{"compound": "Ta_3 supported on CH3-passivated Si(111), every top-layer Si atom capped by a single CH3", "system": "most stable structure located, not reacted with the substrate", "method": "r2SCAN+rVV10", "remark": "this method missed its lab check; may include a change of the surface itself; rests on an intact structure that is metastable against reacting with the surface", "binding energy per atom against isolated adatoms (positive if bound) [eV]": 3.43, "energy to detach one atom as an isolated adatom [eV]": 5.84, "energy per atom relative to the bulk metal [eV]": 4.62, "binding energy per atom against free atoms (positive if bound) [eV]": 3.69}